First-principles data

monoclinic Rb2Bi4Se7 (P21/m) | HSE | calculated least direct gap 1.19 eV